DFT results

We ran r²SCAN on Hf2RhZn in P4/mmm, #123 and found that its states at the Fermi level per eV per atom of its element (Hf 5d) is 0.64, its states at the Fermi level per eV per atom of its element (Rh 4d) is 0.48 and its states at the Fermi level per eV per atom of its element (Zn 3d) is 0.011.